With r2SCAN+rVV10, we obtain for Rb2KLaBr6 [P21/c] a shortest La–Br distance of 2.93 Å, a shortest K–Br distance of 3.17 Å and a shortest Rb–Br distance of 3.39 Å.

With r2SCAN, we obtain for Sc2MgAl9 [P4/mmm] a Sc 3d partial density of states at the Fermi level per eV per Sc atom of 0.60 and an Al 3p partial density of states at the Fermi level per eV per Al atom of 0.24.

Calculations on Y2FeSn2 [C2/m] with r2SCAN yield an electronic DOS at the Fermi energy of 0.54 per eV per atom.

Calculations on Y6SnS5 [C2/m] with r2SCAN yield an imaginary dielectric function ε_2 (interband only) at 0.5 eV of 62, an imaginary dielectric function ε_2 (interband only) at 0.75 eV of 22, an imaginary dielectric function ε_2 (interband only) at 1 eV of 8.8, an imaginary dielectric function ε_2 (interband only) at 1.25 eV of 4.7, an imaginary dielectric function ε_2 (interband only) at 1.5 eV of 3.4 and an imaginary dielectric function ε_2 (interband only) at 2 eV of 5.6.

Calculations on LaGdS2 [R-3m] with r2SCAN yield a free-carrier plasma frequency of 4.66 eV, a Fermi-surface rms average of v_F of 5.85 ×10⁵ m/s, a figure of merit ρ_0λ of 14.6 ×10⁻¹⁶ Ω m², a minimum plasma energy ħω_p of 4.58 eV, a max. plasma freq. of 4.82 eV and a best-axis ρλ of 13.7 ×10⁻¹⁶ Ω m².

With r2SCAN, we obtain for Mg7Mn [P-6m2] a modulus of elasticity in shear of 27.9 GPa, a Young's modulus of elasticity of 68.6 GPa, a Poisson's ratio of 0.23, a density ρ of 2.18 g/cm^3, a bulk modulus of 42.2 GPa and an elastic anisotropy (universal index) of 0.10.

Calculations on KLiIBr [P3m1] with r2SCAN+rVV10 yield a ΔH_f of -1.6 eV per atom.

With r2SCAN+rVV10, we obtain for Ba8RhCu2 [C2/m] a free-carrier plasma frequency of 1.27 eV, a Fermi-surface rms average of v_F of 2.35 ×10⁵ m/s, a figure of merit ρ_0λ of 77.0 ×10⁻¹⁶ Ω m², a minimum plasma energy ħω_p of 1.18 eV, a max. plasma freq. of 1.33 eV and a best-axis ρλ of 71.0 ×10⁻¹⁶ Ω m².

Calculations on Cu2AsO4 [I4_1/amd] with r2SCAN+U yield a CIELAB lightness L* of 43, a CIE a* of -2, a CIELAB b* of -2 and a chroma C* of 3.

Calculations on C9H19O5P [P-1] with r2SCAN+rVV10 yield an electron effective mass along a direction 10° from [11−1] of 0.75 m0, an electron effective mass along a direction 8° from [1−10] of 1.3 m0 and an electron effective mass along a direction 12° from [111] of 1.3 m0.

Calculations on SrMnGa3 [Pm-3m] with r2SCAN yield a shortest Mn–Ga distance of 2.36 Å and a shortest Sr–Ga distance of 3.34 Å.

Calculations on Li3CuS2 [Ibam] with r2SCAN shifted to the HSE06 gap yield a direct absorption onset at α = 1 μm⁻¹ of 3.65 eV, a calculated onset–gap separation (E_onset − E_gap) of 0.56 eV, a direct absorption onset at α = 10 μm⁻¹ of 4.23 eV, an α_dir(589 nm) of 0.00 per μm and a limiting efficiency of a 0.5-micrometre-thick solar cell based on the direct absorption spectrum of 1.2 %.

Calculations on Ag5Zn2Ga4 [C2/m] with r2SCAN yield a ΔH_f of 0.0 eV per atom.

With r2SCAN+rVV10, we obtain for RbTiPo2 [C2/c] a shortest Ti–Po distance of 2.75 Å and a shortest Rb–Po distance of 3.82 Å.

With r2SCAN, we obtain for Cs3Sr2PuO6 [C2/m] a valence-band separation E_v1 − E_v2 within the VBM spin channel of 0.00 eV.

With r2SCAN, we obtain for NiNb4C2S4 [P2/m] a modulus of elasticity in shear of 84.4 GPa, a Young's modulus of elasticity of 210 GPa, a Poisson's ratio of 0.24, a density ρ of 5.98 g/cm^3, a bulk modulus of 134 GPa and an elastic anisotropy (universal index) of 0.30.

Calculations on Pt3SnBi2 [Cmcm] with r2SCAN yield a spectral reflectance R(λ) at 450 nm of 59 %, a spectral reflectance R(λ) at 550 nm of 68 %, a spectral reflectance R(λ) at 633 nm of 72 % and a spectral reflectance R(λ) at 650 nm of 72 %.

With r2SCAN, we obtain for CsGd2F7 [Cmmm] an antiferromagnetic ordering temperature of 0.85 K, a mean-field ordering temperature of 1.5 K, a Curie-Weiss temperature θ_CW of -0.96 K, a width of the magnon spectrum of 0.13 meV, a highest magnon speed of 0.045 km s⁻¹ and a slowest magnon speed of 0.02 km s⁻¹.

With r2SCAN, we obtain for NdNiGa4 [Cmcm] a volume-normalised absorption cross-section of a small spherical particle in water over 400–700 nm of 12 μm²/μm³ and a volume-normalised absorption cross-section of a small spherical particle in water over 700–1350 nm of 4.1 μm²/μm³.

With r2SCAN, we obtain for In2Ga2Al [P4/mbm] an average Bader charge of In of 0.18 e, an average Bader charge of Ga of -0.48 e and an average Bader charge of Al of 0.59 e.

With r2SCAN, we obtain for La2PdN [Cmcm] a V/N of 22 Å³/atom.

With r2SCAN, we obtain for GdWB4 [Pbam] a modulus of elasticity in shear of 204 GPa, a Young's modulus of elasticity of 470 GPa, a Poisson's ratio of 0.15, a density ρ of 9.91 g/cm^3, a bulk modulus of 225 GPa and an elastic anisotropy (universal index) of 0.05.

Calculations on NiPdAl [P4/nmm] with r2SCAN yield a shortest Ni–Al distance of 2.39 Å and a shortest Pd–Al distance of 2.50 Å.

With r2SCAN, we obtain for YAu4In [Cmmm] an electric field gradient V_zz at Y of -3.67 ×10²¹ V/m², an Y-site field-gradient asymmetry parameter of 0.06, an electric field gradient V_zz at In of 3.47 ×10²¹ V/m², an In-site field-gradient asymmetry parameter of 0.87, a magnitude of the In quadrupole coupling constant of 64.8 MHz and a highest NQR transition frequency for In of 10.1 MHz.